Simulation summary

compound  space group  system  method  result
Pb6SnSe7  I4/mmm  -  DFT (r2SCAN)  mean electron effective mass 0.15 m_e
alpha-GeTe  R3m  biaxial ε_∥ = +0.75%, (0001) plane  PET-OMAD-S (machine-learned potential)  lowest optical phonon at the zone centre (negative if imaginary) 63.21 cm⁻¹